{"formula": "Hf2TaAl", "sg": "Cmcm, #63", "xc": "r²SCAN", "mass density [g/cm3]": 12.19, "E_compound − E_competing phases [meV atom⁻¹]": 67, "cohesion energy [eV atom⁻¹]": 6.26, "density of states at the Fermi level [per eV per atom]": 0.63}
{"formula": "NaBa4Ga2B8O18Br3", "sg": "P42nm", "xc": "r²SCAN", "mass density [g/cm3]": 4.25, "E_compound − E_competing phases [meV atom⁻¹]": -14, "cohesion energy [eV atom⁻¹]": 6.01}